ScV2Al20 (Fd-3m) / DFT (r2SCAN) / formation energy -0.18 eV per atom
Ca3Y3MgTe8 (R-3m) / r2SCAN+rVV10 / nearest neighbours (Mg–Te) 3.03 Å / nearest neighbours (Y–Te) 3.07 Å / nearest neighbours (Ca–Te) 3.12 Å